{"compound": "luzonite-type Ga₃AlAs₄", "system": "platinum substitutional on aluminum, alloy with ordered site occupancies, growth conditions best suited to forming the defect, μ_Pt − μ_Pt(elemental) = -1.24 eV, μ_Al − μ_Al(elemental) = -0.98 eV", "method": "r2SCAN with HSE06 band edges", "remark": "a lower state may be missing; not checked against measurements", "defect formation energy of the 0 charge state for E_F at the valence band edge [eV]": 2.63, "defect formation energy of the -1 charge state for E_F at the valence band edge [eV]": 3.48, "formation energy (E_F = E_g/2) [eV]": 2.63}
{"compound": "c-BAs", "system": "manganese substitutional on boron, optimal growth conditions for doping, Mn at -1.03 eV and B at -0.24 eV on a chemical-potential scale where the pure elements are 0", "method": "r2SCAN with HSE06 band edges", "remark": "not checked against measurements", "defect formation energy of the +2 charge state for E_F at the valence band edge [eV]": 3.55, "defect formation energy of the +1 charge state for E_F at the valence band edge [eV]": 2.80, "defect formation energy of the 0 charge state for E_F at the valence band edge [eV]": 3.16, "defect formation energy of the -1 charge state for E_F at the valence band edge [eV]": 4.12, "defect formation energy of the -2 charge state for E_F at the valence band edge [eV]": 6.75, "formation energy (E_F = E_g/2) [eV]": 3.16}
{"compound": "ZnInGaO₄", "space_group": "R3m, rhombohedral", "system": "iridium substitutional on zinc, chemical potentials referenced to the elemental phases", "method": "HSE06 hybrid DFT", "remark": "a hybrid suits this metal reservoir poorly; not checked against measurements", "defect formation energy of the +2 charge state for E_F at the valence band edge [eV]": -0.02}
{"compound": "MgZn₇Se₈", "space_group": "F4̄3m, cubic", "system": "hydrogen interstitial, ordered phase of the alloy, optimal growth conditions for incorporation, H chemical potential -0.71 eV relative to its elemental reference", "method": "r2SCAN with HSE06 band edges", "remark": "a lower state may be missing; not checked against measurements", "defect formation energy of the +1 charge state for E_F at the valence band edge [eV]": 0.70, "defect formation energy of the -1 charge state for E_F at the valence band edge [eV]": 3.99, "formation energy (E_F = E_g/2) [eV]": 1.94}
{"compound": "alpha-AlF₃", "system": "bismuth substitutional on aluminum, optimal growth conditions for doping, Bi at 0 eV and Al at -5.04 eV on a chemical-potential scale where the pure elements are 0", "method": "r2SCAN with HSE06 band edges", "remark": "not checked against measurements", "defect formation energy of the +1 charge state for E_F at the valence band edge [eV]": -0.28, "defect formation energy of the 0 charge state for E_F at the valence band edge [eV]": 2.24, "defect formation energy of the -1 charge state for E_F at the valence band edge [eV]": 11.43, "formation energy (E_F = E_g/2) [eV]": 2.24}
{"compound": "stibnite Sb2S3", "space_group": "Pnma", "system": "Te on S's site, on the 4c site with 3 Sb neighbours at a mean 2.63 Å, in the growth that favours it most, with chemical potentials relative to the elements of -0.22 eV for Te and -0.53 eV for S", "method": "r2SCAN+rVV10 with HSE06 band edges", "remark": "not checked against measurements", "defect formation energy of the +1 charge state for E_F at the valence band edge [eV]": 0.30}
{"compound": "bromellite (BeO)", "system": "gold substitutional on beryllium, optimal growth conditions for doping, Au at 0 eV and Be at -4.85 eV on a chemical-potential scale where the pure elements are 0", "method": "r2SCAN with HSE06 band edges", "remark": "not converged with the cell's size; not checked against measurements", "defect formation energy of the +1 charge state for E_F at the valence band edge [eV]": 3.55, "defect formation energy of the 0 charge state for E_F at the valence band edge [eV]": 6.25, "defect formation energy of the -1 charge state for E_F at the valence band edge [eV]": 9.86, "defect formation energy of the -2 charge state for E_F at the valence band edge [eV]": 17.83, "formation energy (E_F = E_g/2) [eV]": 5.08}
{"compound": "MgZnO2", "space_group": "Pmc21", "system": "interstitial Al, an ordered alloy, in the growth that favours it most, with chemical potentials relative to the elements of -3.57 eV for Al", "method": "r2SCAN with HSE06 band edges", "remark": "a lower state may be missing; the host itself is unstable; the chemical potentials are unsure; an unsure finite-size correction; not checked against measurements", "defect formation energy of the +3 charge state for E_F at the valence band edge [eV]": -4.11, "defect formation energy of the +2 charge state for E_F at the valence band edge [eV]": -0.68, "formation energy (E_F = E_g/2) [eV]": 1.69}
{"compound": "InAl₃As₄", "space_group": "P4̄3m, cubic", "system": "copper substitutional on aluminum, alloy with ordered site occupancies, growth conditions best suited to forming the defect, μ_Cu − μ_Cu(elemental) = 0 eV, μ_Al − μ_Al(elemental) = -1.24 eV", "method": "r2SCAN with HSE06 band edges", "remark": "not checked against measurements", "defect formation energy of the 0 charge state for E_F at the valence band edge [eV]": 1.43, "defect formation energy of the -2 charge state for E_F at the valence band edge [eV]": 3.14}
{"compound": "InAl₃P₄", "space_group": "P4̄3m, cubic", "system": "calcium substitutional on aluminum, alloy with ordered site occupancies, growth conditions best suited to forming the defect, μ_Ca − μ_Ca(elemental) = -2.4 eV, μ_Al − μ_Al(elemental) = -1.25 eV", "method": "r2SCAN with HSE06 band edges", "remark": "not converged with the cell's size; not checked against measurements", "defect formation energy of the -1 charge state for E_F at the valence band edge [eV]": 3.04, "formation energy (E_F = E_g/2) [eV]": 1.84}
{"compound": "Al₈SbAs₇", "space_group": "F4̄3m, cubic", "system": "bromine substitutional on antimony, alloy with ordered site occupancies, growth conditions best suited to forming the defect, μ_Br − μ_Br(elemental) = -1.67 eV, μ_Sb − μ_Sb(elemental) = -0.54 eV", "method": "r2SCAN with HSE06 band edges", "remark": "not checked against measurements", "defect formation energy of the +2 charge state for E_F at the valence band edge [eV]": -0.28, "defect formation energy of the +1 charge state for E_F at the valence band edge [eV]": 1.15, "defect formation energy of the 0 charge state for E_F at the valence band edge [eV]": 2.45, "formation energy (E_F = E_g/2) [eV]": 1.37}
{"compound": "GaAl₇N₈", "space_group": "Cm, monoclinic", "system": "gold substitutional on gallium, alloy with ordered site occupancies, growth conditions best suited to forming the defect, μ_Au − μ_Au(elemental) = -0.17 eV, μ_Ga − μ_Ga(elemental) = -0.27 eV", "method": "r2SCAN with HSE06 band edges", "remark": "not checked against measurements", "defect formation energy of the +2 charge state for E_F at the valence band edge [eV]": 5.02, "defect formation energy of the +1 charge state for E_F at the valence band edge [eV]": 5.24, "defect formation energy of the 0 charge state for E_F at the valence band edge [eV]": 6.63, "defect formation energy of the -1 charge state for E_F at the valence band edge [eV]": 8.87, "defect formation energy of the -2 charge state for E_F at the valence band edge [eV]": 11.70, "formation energy (E_F = E_g/2) [eV]": 6.26}
{"compound": "HfSiO₄", "space_group": "I4₁/amd, tetragonal", "system": "nickel interstitial, chemical potentials referenced to the elemental phases", "method": "HSE06 hybrid DFT", "remark": "a lower state may be missing; a hybrid suits this metal reservoir poorly; not checked against measurements", "defect formation energy of the -2 charge state for E_F at the valence band edge [eV]": 16.44, "defect formation energy of the -4 charge state for E_F at the valence band edge [eV]": 30.13}
{"compound": "GaAl₃P₄", "space_group": "P4̄3m, cubic", "system": "cadmium substitutional on aluminum, alloy with ordered site occupancies, growth conditions best suited to forming the defect, μ_Cd − μ_Cd(elemental) = -0.07 eV, μ_Al − μ_Al(elemental) = -1.23 eV", "method": "r2SCAN with HSE06 band edges", "remark": "the defect may not keep this charge in a larger cell; not checked against measurements", "defect formation energy of the +2 charge state for E_F at the valence band edge [eV]": 2.14, "defect formation energy of the +1 charge state for E_F at the valence band edge [eV]": 1.67}
{"compound": "Al7BN8", "space_group": "Cm", "system": "Sc on Al's site, an ordered alloy, on the 4b site with 4 N neighbours at a mean 1.90 Å, in the growth that favours it most, with chemical potentials relative to the elements of -3.33 eV for Sc and -2.23 eV for Al", "method": "r2SCAN with HSE06 band edges", "remark": "the host itself is unstable; the chemical potentials are unsure; not checked against measurements", "defect formation energy of the +2 charge state for E_F at the valence band edge [eV]": -0.08, "defect formation energy of the 0 charge state for E_F at the valence band edge [eV]": 1.23, "defect formation energy of the -1 charge state for E_F at the valence band edge [eV]": 5.75, "defect formation energy of the -2 charge state for E_F at the valence band edge [eV]": 10.63, "defect formation energy of the -3 charge state for E_F at the valence band edge [eV]": 16.12, "formation energy (E_F = E_g/2) [eV]": 1.23}
{"compound": "Mg₃CdTe₄", "space_group": "P4̄3m, cubic", "system": "copper interstitial, ordered phase of the alloy, optimal growth conditions for incorporation, Cu chemical potential 0 eV relative to its elemental reference", "method": "r2SCAN+rVV10 with HSE06 band edges", "remark": "a lower state may be missing; the defect may not keep this charge in a larger cell; not checked against measurements", "defect formation energy of the +2 charge state for E_F at the valence band edge [eV]": 0.23}
{"compound": "ferroelectric LiTaO3", "space_group": "R3c", "system": "Cu on Ta's site, with the pure elements as reservoirs", "method": "HSE06 hybrid DFT", "remark": "a hybrid suits this metal reservoir poorly; not checked against measurements", "defect formation energy of the -3 charge state for E_F at the valence band edge [eV]": 18.09, "defect formation energy of the -4 charge state for E_F at the valence band edge [eV]": 22.70}
{"compound": "InAlP₂", "space_group": "P4̄m2, tetragonal", "system": "silicon substitutional on aluminum, optimal growth conditions for doping, Si at -0.25 eV and Al at -1.38 eV on a chemical-potential scale where the pure elements are 0", "method": "r2SCAN with HSE06 band edges", "remark": "not checked against measurements", "defect formation energy of the +1 charge state for E_F at the valence band edge [eV]": -0.87, "formation energy (E_F = E_g/2) [eV]": 0.27}
{"compound": "cubic Sc2O3", "space_group": "Ia-3", "system": "Ru on Sc's site, on the 8a site with 6 O neighbours at a mean 2.12 Å, in the growth that favours it most, with chemical potentials relative to the elements of 0 eV for Ru and -6.96 eV for Sc", "method": "r2SCAN with HSE06 band edges", "remark": "not checked against measurements", "defect formation energy of the +2 charge state for E_F at the valence band edge [eV]": -4.08, "defect formation energy of the +1 charge state for E_F at the valence band edge [eV]": -2.12, "defect formation energy of the 0 charge state for E_F at the valence band edge [eV]": 0.79, "defect formation energy of the -1 charge state for E_F at the valence band edge [eV]": 4.48, "defect formation energy of the -2 charge state for E_F at the valence band edge [eV]": 9.97, "defect formation energy of the -3 charge state for E_F at the valence band edge [eV]": 15.30}
{"compound": "clausthalite (PbSe)", "system": "bismuth substitutional on lead, optimal growth conditions for doping, Bi at 0 eV and Pb at -0.6 eV on a chemical-potential scale where the pure elements are 0", "method": "r2SCAN+rVV10 with HSE06 band edges", "remark": "not checked against measurements", "defect formation energy of the +1 charge state for E_F at the valence band edge [eV]": -0.37, "formation energy (E_F = E_g/2) [eV]": -0.01}
{"compound": "rhombohedral BaTiO₃", "system": "silver substitutional on titanium, optimal growth conditions for doping, Ag at 0 eV and Ti at -8.9 eV on a chemical-potential scale where the pure elements are 0", "method": "r2SCAN with HSE06 band edges", "remark": "not checked against measurements", "defect formation energy of the +1 charge state for E_F at the valence band edge [eV]": 1.64, "defect formation energy of the 0 charge state for E_F at the valence band edge [eV]": 2.65, "defect formation energy of the -1 charge state for E_F at the valence band edge [eV]": 3.72, "defect formation energy of the -2 charge state for E_F at the valence band edge [eV]": 5.39, "defect formation energy of the -3 charge state for E_F at the valence band edge [eV]": 7.56, "formation energy (E_F = E_g/2) [eV]": 1.43}
{"compound": "BiSbTe₃", "space_group": "P2/m, monoclinic", "system": "sulfur substitutional on tellurium, ordered alloy, Wyckoff 2n, coordinated by 1 Sb and 2 Bi at an average distance of 3.04 Å, most favourable growth limit, chemical potentials relative to the elemental phases of -0.35 eV (S) and 0 eV (Te)", "method": "r2SCAN+rVV10 with HSE06 band edges", "remark": "an unsure finite-size correction; not checked against measurements", "defect formation energy of the +2 charge state for E_F at the valence band edge [eV]": 1.07, "defect formation energy of the 0 charge state for E_F at the valence band edge [eV]": 0.35, "formation energy (E_F = E_g/2) [eV]": 0.35}
{"compound": "rhombohedral MoS₂", "system": "gadolinium substitutional on molybdenum, optimal growth conditions for doping, Gd at -6.14 eV and Mo at -2.97 eV on a chemical-potential scale where the pure elements are 0", "method": "r2SCAN+rVV10 with HSE06 band edges + a hydrogenic model with r2SCAN's band mass", "remark": "the guest's 4f shell is frozen; not checked against measurements", "defect formation energy of the 0 charge state for E_F at the valence band edge [eV]": 4.44}
{"compound": "Dy2O3", "space_group": "Ia-3", "system": "Be on Dy's site, on the 8a site with 6 O neighbours at a mean 2.28 Å, in the growth that favours it most, with chemical potentials relative to the elements of -4.85 eV for Be and -7.83 eV for Dy", "method": "r2SCAN with HSE06 band edges + a polaron self-interaction correction", "remark": "the guest's 4f shell is frozen; not checked against measurements", "defect formation energy of the 0 charge state for E_F at the valence band edge [eV]": 3.66}
{"compound": "Ga₇AlAs₈", "space_group": "F4̄3m, cubic", "system": "copper interstitial, ordered phase of the alloy, optimal growth conditions for incorporation, Cu chemical potential 0 eV relative to its elemental reference", "method": "r2SCAN with HSE06 band edges", "remark": "a lower state may be missing; the guest may have taken a host atom's site; not checked against measurements", "defect formation energy of the -1 charge state for E_F at the valence band edge [eV]": 3.79}
{"compound": "rhombohedral LaAlO₃", "system": "arsenic substitutional on lanthanum, optimal growth conditions for doping, As at 0 eV and La at -6.29 eV on a chemical-potential scale where the pure elements are 0", "method": "r2SCAN with HSE06 band edges", "remark": "not checked against measurements", "defect formation energy of the +2 charge state for E_F at the valence band edge [eV]": 0.34, "defect formation energy of the +1 charge state for E_F at the valence band edge [eV]": 1.25, "defect formation energy of the 0 charge state for E_F at the valence band edge [eV]": 2.01, "defect formation energy of the -1 charge state for E_F at the valence band edge [eV]": 5.98, "defect formation energy of the -2 charge state for E_F at the valence band edge [eV]": 10.53, "formation energy (E_F = E_g/2) [eV]": 2.01}
{"compound": "InAl₇N₈", "space_group": "Cm, monoclinic", "system": "scandium substitutional on indium, ordered alloy, Sc and In chemical potentials of -4.17 and 0 eV, respectively, referenced to the pure elements", "method": "r2SCAN with HSE06 band edges + a polaron self-interaction correction", "remark": "not checked against measurements", "defect formation energy of the +1 charge state for E_F at the valence band edge [eV]": 0.56}
{"compound": "rhombohedral LiNbO₃", "space_group": "R3c, rhombohedral", "system": "gold interstitial, at the chemical-potential limit giving the lowest formation energy, Δμ(Au) = 0 eV (elemental reference)", "method": "r2SCAN with HSE06 band edges", "remark": "a lower state may be missing; an unsure finite-size correction; not checked against measurements", "defect formation energy of the +4 charge state for E_F at the valence band edge [eV]": -5.82}
{"compound": "sphalerite (ZnS)", "system": "tin substitutional on sulfur, optimal growth conditions for doping, Sn at 0 eV and S at -1.97 eV on a chemical-potential scale where the pure elements are 0", "method": "r2SCAN with HSE06 band edges", "remark": "not checked against measurements", "defect formation energy of the +2 charge state for E_F at the valence band edge [eV]": 0.70, "defect formation energy of the +1 charge state for E_F at the valence band edge [eV]": 1.36, "defect formation energy of the 0 charge state for E_F at the valence band edge [eV]": 2.98, "defect formation energy of the -1 charge state for E_F at the valence band edge [eV]": 5.28, "defect formation energy of the -2 charge state for E_F at the valence band edge [eV]": 8.33, "formation energy (E_F = E_g/2) [eV]": 2.98}
{"compound": "Ga3AlP4", "space_group": "P-43m", "system": "Ni on Al's site, an ordered alloy, in the growth that favours it most, with chemical potentials relative to the elements of -0.66 eV for Ni and -1.19 eV for Al", "method": "r2SCAN with HSE06 band edges", "remark": "not converged with the cell's size; not checked against measurements", "defect formation energy of the +1 charge state for E_F at the valence band edge [eV]": 1.77}
{"compound": "α-MoO3", "space_group": "Pnma", "system": "Au on Mo's site, in the growth that favours it most, with chemical potentials relative to the elements of 0 eV for Au and -4.98 eV for Mo", "method": "r2SCAN+rVV10 with HSE06 band edges", "remark": "an unsure finite-size correction; not checked against measurements", "defect formation energy of the -5 charge state for E_F at the valence band edge [eV]": 18.67}
{"compound": "C", "space_group": "Fd-3m", "system": "interstitial Zn, in the growth that favours it most, with chemical potentials relative to the elements of 0 eV for Zn", "method": "r2SCAN with HSE06 band edges", "remark": "a lower state may be missing; not checked against measurements", "defect formation energy of the +1 charge state for E_F at the valence band edge [eV]": 17.50, "defect formation energy of the 0 charge state for E_F at the valence band edge [eV]": 18.54, "defect formation energy of the -2 charge state for E_F at the valence band edge [eV]": 26.36, "formation energy (E_F = E_g/2) [eV]": 18.54}